Simulation summary

| compound | space group | system | theory | remark | result |
|---|---|---|---|---|---|
| Ba3Mn2WO9 | P-3m1 | neutral Mn vacancy, 30-atom cell, from the pure elements | HSE06 | doubtful: it includes the strain energy of another functional's geometry | defect formation enthalpy ΔHf 5.38 eV |
| Ba2Sr3SnS6 | C2 | - | PBEsol | - | formation energy per atom -1.86 eV atom⁻¹ |
| InGa3Se4 (indium gallium selenide) | P63mc | point defect Bi_Se (site 4 of 4), 1 out of 24 | r2SCAN+D3(BJ) | - | length of lattice vector a 3.847 angstrom; lattice parameter c 32.31 angstrom; avg. dopant–NN distance (3 neighbors) 2.664 angstrom; per-atom volume change ΔV/V0 0.581 % |
| manganese aluminum | - | film with its surfaces parallel to the (100) planes, approximately 8 Å thick, indexed in the ordered unit cell, with Sn on the outermost Al sites | HSE06 | - | density of states within about 0.2 eV of the Fermi energy 0.299 states/eV per atom; spin polarization ratio near the Fermi energy -18.78 %; max. atomic spin moment ms 3.848 μB |
| HgZnSeTe | R3m | neutral point defect V_Hg (next to 3 Se and 1 Te), supercell size: 32 atoms | r2SCAN | - | mean outward NN displacement Δr around the defect -0.224 angstrom; displacement d_max of the most displaced host atom 0.256 angstrom |
| Ca6SeTe5 | C2/m | (010) surface, 13.2 Å thick | PBEsol | - | γ_surf 0.66 J/m2 |
| double perovskite Sr2CoTeO6 | - | point defect Sb_Co, 1 out of 4 | PBEsol+DMFT | - | highest long-lived on-site d-electron moment in the paramagnetic (PM) phase 2.859 μB; highest instantaneous on-site magnetic moment of the d electrons 2.889 μB |
| RbPt2S3 (rubidium platinum sulfide) | R-3m | - | HSE06 | - | directionally averaged hole effective mass (harmonic mean) 1.910 mₑ |
| Sc3SeS2 | Immm | - | LDA | doubtful: it includes the strain energy of another functional's geometry | formation energy per atom -2.05 eV atom⁻¹ |
| LaAgSeTe | R-3m | (11-20) surface, 11.8 Å thick | HISS | - | calculated Eg^dir 2.520 eV |
| Sn3Ge2 (tin germanide) | Imm2 | - | PET-OMAD-S (machine-learned potential) | - | S-wave velocity of the polycrystalline material 1.935 km/s; Debye characteristic temperature from elastic data 208.1 K |
| Cd7ZnSeTe7 | R3m | neutral point defect V_Te (site 6 of 7), supercell size: 48 atoms | HSEsol | - | calculated largest energy gap near the Fermi level 1.408 eV; calculated energy gap between occupied and unoccupied states 1.408 eV |
| intermetallic IrRh2CoAl4 | R-3m | (10-10) surface, 3.6 Å thick | r2SCAN | - | mean NN distance 2.431 angstrom; film thickness measured between the outermost atomic centers 3.090 angstrom; min. internuclear distance 2.381 angstrom |
| LiAg2SbSe4 | I-4 | - | vdW-DF-C09 | - | calculated largest energy gap near the Fermi level 0.925 eV; calculated energy gap between occupied and unoccupied states 0.230 eV |
| Ag3Al5 | P2/m | neutral Al interstitial, 32-atom cell, Ag-rich | rev-vdW-DF2 | doubtful: it includes the strain energy of another functional's geometry | defect formation enthalpy ΔHf 2.56 eV |
| intermetallic Ir3Rh | Pm-3m | - | r2SCAN | - | mean atomic volume 14.1 A^3/atom |
| Ag2PbBr4 | C2/m | (110) surface, 12.7 Å film | vdW-DF2 | - | calculated energy band gap 2.27 eV |
| HfNiGe (hafnium nickel germanide) | Pnma | (100) surface, 6.4 Å thick | r2SCAN+rVV10 | - | work function 4.62 eV |
| WMoS2Te2 | Pm | 2D form, 1 layer thick | rVV10 | - | valence band maximum below the vacuum level 5.09 eV |
| BaAgSi (barium silver silicide) | P213 | - | PET-MAD-S 1.6 (machine-learned potential) | - | K0 48 GPa |
| TiC2O6 | P21/c | point defect Zr_Ti, 1 out of 4 | r2SCAN | doubtful: it relaxed to a cell whose proportions differ from the given one's by over 8% | calculated largest energy gap near the Fermi level 2.453 eV; calculated energy gap between occupied and unoccupied states 2.453 eV |
| Sc7CoBr12 (scandium cobalt bromide) | R-3 | - | vdW-DF2 | - | calculated largest energy gap near the Fermi level 1.483 eV; calculated energy gap between occupied and unoccupied states 0.179 eV |
| intermetallic Ru2Co3 | C2/m | (100) surface, 7.2 Å thick | r2SCAN | - | mean NN distance 2.479 angstrom; film thickness measured between the outermost atomic centers 6.296 angstrom; min. internuclear distance 2.470 angstrom |
| LiAl5S4Se4 | P-42m | - | HSE06 | - | mean atomic volume 22.8 A^3/atom |
| ZrRhAu | I4mm | (100) surface, 8.5 Å film | HISS | - | density of states within about 0.2 eV of the Fermi energy 0.425 states/eV per atom |
| Bi7Sb (bismuth antimonide) | R3m | - | r2SCAN | - | ΔH_mix from the R-3m end members Bi and Sb -0.364 meV/atom |
| intermetallic MnPd3Al4 | P4/mmm | - | HSE06 | - | density of states within about 0.2 eV of the Fermi energy 0.285 states/eV per atom; spin polarization ratio near the Fermi energy -12.00 %; max. atomic spin moment ms 3.504 μB |
| NiFe3Co3 | Fmm2 | - | PBEsol | - | length of lattice vector a 2.811 angstrom; lattice parameter b 3.943 angstrom; lattice parameter c 27.41 angstrom; D_calc 8.811 g/cm3; mean NN distance 2.406 angstrom; average bond length from Ni to its 8 closest atoms 2.411 angstrom |
| Rb4IrO4 | I4/m | (100) surface, 8.2 Å film | PBEsol | not the ground state | γ_surf 0.44 J/m2 |
| intermetallic BaZn2Al | R-3m | - | SevenNet-l3i5 (machine-learned potential) | - | formation energy per atom -0.19 eV atom⁻¹ |
| Ga8TeSe5S2 | P3m1 | neutral point defect V_Se (site 5 of 5), relative to the pure elements, supercell of 48 atoms | rVV10 | - | defect formation enthalpy ΔHf 2.65 eV |
| NaCr3O8 (sodium chromium oxide) | C2/m | point defect P_O (site 3 of 3), 1 out of 24 | r2SCAN+rVV10 | - | total magnetic moment per cell 10 μB; max. atomic spin moment ms 2.401 μB |